Simulation summary

Sr₂BaSb₂ [P3̄m1] was studied in GW (G0W0@r2SCAN), where its theoretical min. direct gap equals 2.43 eV, its renormalisation factor Z at the valence-band maximum equals 0.76, its QP renormalization factor Z_CBM equals 0.78, its theoretical Eg (with SOC) equals 1.99 eV and its theoretical direct band gap with SOC equals 2.37 eV.

Within r²SCAN, La2ZnIn3 [Fmmm] is found to have a CIELAB lightness of 76, a CIELAB a* of 4, a b* coordinate in CIELAB colour space of 3 and a chroma (C*ab) of 5.

Rb4P2Se6·4H2O [Pnnm] was studied in r²SCAN, where its electron band mass equals 0.54 mₑ.

Pt₅Rh₅Mo₂ [C2/m] was studied in r²SCAN, where its Fermi-level density of states g(EF) in the presence of SOC equals 0.78 per eV per atom.

RhZr₂Y [Immm] was studied in r²SCAN, where its ρλ product along the least favorable axis equals 18.1 ×10⁻¹⁶ Ω m².

Within r²SCAN, Pd₂Ni₂TiZr₂As₄ [Pm] is found to have a ρλ product along the least favorable axis of 144 ×10⁻¹⁶ Ω m².

Within r²SCAN, Ba2V2Te2O11 [P21/m] is found to have an electron band mass of 14.00 mₑ.

Mg₄ScCa [C2/m] was studied in r²SCAN, where its imaginary part of the dielectric constant due to interband transitions at 0.5 eV equals 80, its imaginary part of the dielectric constant due to interband transitions at 0.75 eV equals 50, its imaginary part of the dielectric constant due to interband transitions at 1 eV equals 34, its imaginary part of the dielectric constant due to interband transitions at 1.25 eV equals 21, its imaginary part of the dielectric constant due to interband transitions at 1.5 eV equals 19 and its imaginary part of the dielectric constant due to interband transitions at 2 eV equals 19.

Ag₂CaTeSe₄ [Imma] was studied in r²SCAN, where its bulk elastic modulus equals 57 GPa.

Within r2SCAN shifted to the HSE06 gap, ZnCu₂SiSe₂S₂ [Fmm2] is found to have a theoretical absorption onset relative to the band gap of 0.10 eV, an absorption threshold for vertical transitions at α = 10 μm⁻¹ of 3.15 eV, an optical absorption coefficient for vertical transitions at a wavelength of 589 nm of 1.1 per μm and a theoretical maximum power conversion efficiency of a 0.5 μm thick solar cell from direct absorption of 19.0 %.

IrBaSi [Cmce] was studied in r²SCAN, where its 5p orbital population per Ba atom (occupied states) equals 6.0, its barycentre of the filled part of the Ba 5p band referenced to the Fermi energy equals -13.76 eV, its 5d orbital population per Ir atom (occupied states) equals 8.3, its barycentre of the filled part of the Ir 5d band referenced to the Fermi energy equals -2.69 eV, its 3p orbital population per Si atom (occupied states) equals 3.2 and its barycentre of the filled part of the Si 3p band referenced to the Fermi energy equals -2.93 eV.

Fe₂O₉S₂ [C2/m] was studied in r2SCAN+U, where its logarithmic volume derivative of the magnetic moment equals 0.05 and its incompressibility K equals 37.6 GPa.

Within r2SCAN+rVV10, Ag₃BaTe₃ [P6₃/m] is found to have an Ag-4d N(EF) per eV per Ag atom of 0.22, a Ba-5d N(EF) per eV per Ba atom of 0.20, a Te-5s N(EF) per eV per Te atom of 0.009 and a Te-5p N(EF) per eV per Te atom of 1.05.

Zn₂B₂O₅ [P1̄] was studied in r²SCAN, where its electron band mass equals 0.44 mₑ.

CuZr₃Sc₃Te₂ [P6̄2m] was studied in r²SCAN, where its electric field gradient Vzz at Te equals -5.34 ×10²¹ V/m² and its asymmetry parameter of the electric field gradient at Te equals 0.00.

C₁₆H₁₁F₃O [P1̄] was studied in r2SCAN+rVV10, where its distance to the convex hull equals 254 meV/atom, its atomization energy per atom equals 5.23 eV atom⁻¹ and its density ρ equals 1.54 g/cm3.